Computed values

| formula | space group | theory | elastic constant C44 [GPa] | Poisson's ratio (Hill average) | longitudinal speed of sound in a polycrystal [km/s] | transverse speed of sound in a polycrystal [km/s] | elastic Debye temperature [K] |
|---|---|---|---|---|---|---|---|
| Ba1 Ge1 Li2 O4 | No. 121 | rigid-ion Morse (force field) | 23.97 | 0.315 | 5.091 | 2.647 | 374.9 |